First-principles data

DFT (r2SCAN) predicts that CaLaNiPd (Amm2) has an electric field gradient Vzz at Pd of -6.53 ×10²¹ V/m², a η of the EFG at Pd of 0.35, an unsigned quadrupole coupling constant (QCC) of Pd of 104 MHz and a position of the highest-frequency peak in the palladium NQR spectrum of 30.6 MHz. DFT (r2SCAN) predicts that LuNi2B2C (I4/mmm) has a 5d orbital population per Lu atom (occupied states) of 2.0, a centroid of the occupied Lu 5d PDOS (EF = 0) of -4.52 eV, a 4f orbital population per Lu atom (occupied states) of 14, a centroid of the occupied Lu 4f PDOS (EF = 0) of -4.94 eV, a 3d orbital population per Ni atom (occupied states) of 8.7 and a centroid of the occupied Ni 3d PDOS (EF = 0) of -2.70 eV. r2SCAN+rVV10 gives SnIn2NiTe (P4/mmm) a single-crystal elastic constant C11 of 119 GPa, a single-crystal elastic constant C12 of 35.2 GPa, a single-crystal elastic constant C13 of 41.7 GPa, a single-crystal elastic constant C33 of 120 GPa, a single-crystal elastic constant C44 of 31.0 GPa and a single-crystal elastic constant C66 of 18.7 GPa. DFT (r2SCAN) predicts that ZnPt2La2 (P4/mbm) has a volume-normalised absorption cross-section of a small spherical particle in water over 400–700 nm of 18 μm²/μm³ and a volume-normalised absorption cross-section of a small spherical particle in water over 700–1350 nm of 6.4 μm²/μm³.